| formula | case | method | remark | mean F-Ti ICOHP for added F bonded to 1 Ti [eV] | mean F-Ti bond order (ICOBI) for added F bonded to 1 Ti |
|---|---|---|---|---|---|
| initially bare anatase TiO2(001), after replacing 5.5 O per nm² by 2 F each | 1.28 nm² cell | r2SCAN+rVV10 | from a provisional projection; the starting surface has a lower form | -6.54 | 0.98 |